First-principles data

At the optB86b-vdW on r2SCAN geometries level, solute Au atoms in HfC (Fm-3m) (element-rich limits at μ$_{i}$ = μ$_{i}$(pure element) or where a vacancy formation energy reaches zero, other compounds neglected) (remark: not checked against measurements) shows an equilibrium E$_{a}$ for interstitial diffusion from the ground-state site, Hf-rich of 8.00 eV and an equilibrium E$_{a}$ for interstitial diffusion from the ground-state site, C-rich of 6.58 eV. According to RPBE//rev-vdW-DF2, adsorbed H$_{2}$ on the Si-terminated (10-12) surface of TaSi$_{2}$ at a preadsorbed Si coverage of 11.8 atoms nm⁻² (cell cross-section 1.53 nm^2) (remark: the same calculation in rev-vdW-DF2 missed its lab check on clean surfaces) has an adsorption energy E$_{ads}$ (negative = bound) of 0.03 eV and an adsorption energy relative to that on the clean surface (positive = destabilized) of 0.02 eV. According to RPBE, an isolated Ag adatom on Ti(0001) under 1.5% biaxial compressive strain (remark: the same calculation in r2SCAN+rVV10 missed its lab check on metal adatoms) has an adsorption energy referenced to the isolated gas-phase atom (negative if bound) of -2.424 eV. According to optB88-vdW//rev-vdW-DF2, the reaction Mo(CH2CHCH2)Cp(CO)2* → Mo(cyclo[CCHCHCHCH])(CH2CHCH2)(CO)2* + H* on Mo(321) precovered with 10.8 NH per nm² (cell cross-section 1.67 nm^2) (remark: the same calculation in rev-vdW-DF2 missed its lab check on clean surfaces' barriers; the barrier may be far too high, as the top wasn't joined to the reactant; any barrier to entering the layer is left out; no saddle, as the path falls straight to the products) has an E$_{max}$(proposed path) − E(gas-phase reactant) of -0.11 eV. At the DFT-HSE06 level, vacant O site in amorphous Ga–Sn–Zn oxide (Ga:Sn:Zn = 1:2:4) (O site surrounded by 1 × Ga, 1 × Sn and 2 × Zn, average of 3 such sites) (remark: a learned potential made the glass; not checked against measurements; the RPA puts such levels lower in energy; some of its traps are shallow in r2SCAN, and may ionise in a larger cell) shows a trap depth E$_{c}$ − E$_{t}$ (0/2+) of -0.06 eV, a (+2/0) charge transition level below the conduction band minimum, after any downhill hop in each charge state of -0.19 eV and an E$_{c}$ − E$_{t}$(+2/0), both charges kept at one site of -0.06 eV. According to PBEsol at r2SCAN's lattice, a nearest-neighbor $\mathrm{Hf_{Y}}$–$\mathrm{Al_{Y}}$ pair in cubic Y$_{2}$O$_{3}$ (charge -1, C1 symmetry, local vibrational mode: the highest of 2 found about its light atoms, mainly a stretch of O-Al) (remark: its lab check passed, but had no case like this) has a harmonic vibrational frequency of 695 cm^-1. According to RPBE//r2SCAN+rVV10, the reaction Ca* + PMe3(g) → Ca(PMe3)* at a top Ca atom (originally bonded to 7 F) on (111)-oriented CaF$_{2}$ surface (1.52 nm^2 surface supercell) (remark: not checked against measurements) has a ΔE$_{uptake}$ of the ligand of -0.07 eV. According to transition-state theory with Eckart tunneling on PW6B95-D3(BJ)//ωB97X-D3(BJ), the gas-phase insertion reaction of SiCl$_{2}$ with SiH(CH$_{3}$)$_{3}$ giving CH$_{3}$Si(CH$_{3}$)$_{2}$SiHCl$_{2}$ (remark: the same calculation in ωB97M-V missed its lab check on rates; may be far slower at low pressure) has a log10(k$_{∞}$/cm³ molecule⁻¹ s⁻¹) at 100 °C of -20.7, a log10(k$_{∞}$/cm³ molecule⁻¹ s⁻¹) at 200 °C of -19.4, a log10(k$_{∞}$/cm³ molecule⁻¹ s⁻¹) at 300 °C of -18.6 and a log10(k$_{∞}$/cm³ molecule⁻¹ s⁻¹) at 400 °C of -17.9. At the RPBE//r2SCAN+rVV10 level, the ligand transfer F* + BCl3 → Cl* + BFCl2, which hands Cl to a top Hf atom (originally bonded to 6 F) on (100)-oriented HfF$_{4}$ surface (1.52 nm^2 surface supercell) (remark: not checked against measurements) shows an energy of the deepest minimum found relative to the separated reactants of 0.22 eV and a reaction energy from the deepest bound state found to the separated products of -0.40 eV. At the DFT-r2SCAN level, $\mathrm{Hf_{La}}$ in A-type La$_{2}$O$_{3}$ (μ$_{tot}$(q = 0) = 1 μB, μ$_{tot}$(q = -1) = 0 μB, q = 0 in a metastable atomic configuration) (remark: one charge is never the lowest (negative U); the host also self-traps holes; such energies were too low in their lab check) shows a vertical emission energy for radiative hole capture at charge state -1 of 3.40 eV. At the HISS level, Bi on Ge's site next to S on Ge's site in diamond-cubic Ge (Fd-3m) (net spin 0 μB at charge +1 and 1 μB at charge 0) (remark: it has rearranged away from the named sites; one charge is never the lowest (negative U); such values missed their lab check) shows a vertical photoionisation energy for electron release from charge state 0 of 0.54 eV and a vertical emission energy for radiative hole capture at charge state 0 of 0.52 eV. According to ωB97M-V/C-PCM//B3LYP-D4, Si–O bond cleavage in Si(OSiH$_{3}$)$_{3}$-OH (SiO$_{2}$ cluster model) by HO$_{2}$⁻ in aqueous solution with the anion's O–O bond left intact (microsolvated by 3 extra waters, 1 mol/L etchant, associative route) (remark: this method missed its lab check; the change with temperature is unreliable) has a log₁₀(k$_{TST}$/s⁻¹) per bond (80 °C, [etchant] = 1 M) of 2.4. At the r2SCAN+rVV10 level, the band of the Mo-O stretch of O bonded to Mo (the higher in wavenumber of 2 such; one mode per cell) at the reacting site after the step O-H* + MoOCl4 → O-MoOCl3* + HCl on hydroxyl-terminated monoclinic HfO$_{2}$(-111) with 2.3 terminal and 2.3 bridged OH per nm² (supercell cross-section 1.3 nm²) (remark: such values missed their lab check in r2SCAN+rVV10; other bonds also changed, which the equation doesn't show; the product may have lower forms) shows a harmonic frequency of 1015 cm^-1 and a ν̃_harm with H replaced by ²H of 1015 cm^-1. At the optB88-vdW//rev-vdW-DF2 level, hfac* + CH$_{3}$OH* → Hhfac* + CH$_{3}$O* on Ir(211) (Hhfac: hexafluoroacetylacetone (enol), hfac: hexafluoroacetylacetonate) (remark: the same calculation in rev-vdW-DF2 missed its lab check) shows an energy barrier measured from the isolated adsorbed reactants of 0.17 eV. At the RPBE on r2SCAN geometries level, Pt substituting for Pd in amorphous Pd$_{80}$Si$_{20}$ (average over sites) (remark: the same calculation in r2SCAN missed its lab check; a learned potential made the glass; sites were chosen for an easy hop of the host's atom) shows a vacancy-hop activation energy relative to Pd self-diffusion (migration barrier difference minus binding energy) of 0.09 eV. At the r2SCAN+rVV10 level, the reaction SiH2Cl2(g) + NH2* → NH(SiH2Cl)* + HCl(g) (exchange with a surface group; the two bonds swap partners) at a surface Al atom on otherwise clean AlN(10-10) (a neighbouring N bears H, 1.23 nm² cell) (remark: the reference surface relaxed to a lower form; the surface rearranged as it relaxed) shows a post-step minus pre-step surface dipole moment per cell (outward positive, any released gas excluded) of -0.36 e Å.